Simulation summary

FeCo4In5 [P4/mmm], +0.8% uniaxial strain along [110] by GGA-PBEsol => magnetization M 0.3 Bohr magnetons per atom